Task: estimate the HSE06-D3(BJ)//r2SCAN+rVV10 result for the reaction Zr(C2H5)3* + F* + Zn(C2H5)2(g) → Zr(C2H5)4* + ZnF(C2H5)(g) at a top Zr atom (originally bonded to 6 F; already out on the surface, 6.4 Å from its lattice site) on fluorinated monoclinic ZrO2(-111) surface at a F coverage of 18.0 nm⁻² (in a rebuilt form of the surface, 1.33 nm² cell) (remark: not checked against measurements; includes a rearrangement of the surface; the surface has many rebuilt forms, and lower ones may exist; the surface is metastable, as it has a lower form).
Answer: reaction energy of the ligand's uptake 1.61 eV